Computed values

At the r²SCAN level, tetragonal Ti₃Ni₄Bi₄ [I-42m] shows a specific heat capacity at constant volume c_V (T = 298 K) of 0.212 J g⁻¹ K⁻¹.

At the r2SCAN+rVV10 level, tetragonal K₄Re₂OCl₁₀ [I4/mmm] shows a specific heat capacity at constant volume c_V (T = 298 K) of 0.435 J g⁻¹ K⁻¹.

According to r²SCAN, In(SeO3)F [P-1] has a specific heat capacity at constant volume c_V (T = 298 K) of 0.449 J g⁻¹ K⁻¹.

At the r2SCAN+rVV10 level, AlSiAsSe [P3m1] shows a specific heat capacity at constant volume c_V (T = 298 K) of 0.418 J g⁻¹ K⁻¹.

At the r²SCAN level, Cu2V2O7 [P-1] shows a specific heat capacity at constant volume c_V (T = 298 K) of 0.594 J g⁻¹ K⁻¹.

At the r2SCAN+rVV10 level, orthorhombic BaCdS₂ [Pnma] shows a specific heat capacity at constant volume c_V (T = 298 K) of 0.301 J g⁻¹ K⁻¹.

At the r²SCAN level, tetragonal LaVO₄ [I4₁/a] shows a specific heat capacity at constant volume c_V (T = 298 K) of 0.446 J g⁻¹ K⁻¹.

According to r²SCAN, monoclinic LuNbO₄ [C2/m] has a specific heat capacity at constant volume c_V (T = 298 K) of 0.348 J g⁻¹ K⁻¹.

According to r2SCAN+U, monoclinic NaNiO₂ has a specific heat capacity at constant volume c_V (T = 298 K) of 0.679 J g⁻¹ K⁻¹.

At the r²SCAN level, geikielite (MgTiO₃) [R-3] shows a specific heat capacity at constant volume c_V (T = 298 K) of 0.754 J g⁻¹ K⁻¹.

At the r2SCAN+rVV10 level, Rb4PbBr6 [R-3c] shows a specific heat capacity at constant volume c_V (T = 298 K) of 0.264 J g⁻¹ K⁻¹.

According to r²SCAN, triclinic Cd₂B₂O₅ [P-1] has a specific heat capacity at constant volume c_V (T = 298 K) of 0.452 J g⁻¹ K⁻¹.

According to r²SCAN, rhombohedral Mg₂Al₃TiS₈ [R-3m] has a specific heat capacity at constant volume c_V (T = 298 K) of 0.700 J g⁻¹ K⁻¹.

According to r²SCAN, monoclinic AgZnGaS₃ [Cm] has a specific heat capacity at constant volume c_V (T = 298 K) of 0.400 J g⁻¹ K⁻¹.

According to r²SCAN, hexagonal BaGa(BO₃)F₂ [P6₃/m] has a specific heat capacity at constant volume c_V (T = 298 K) of 0.475 J g⁻¹ K⁻¹.

According to r²SCAN, orthorhombic Al₂O₃ [Pbca] has a specific heat capacity at constant volume c_V (T = 298 K) of 0.773 J g⁻¹ K⁻¹.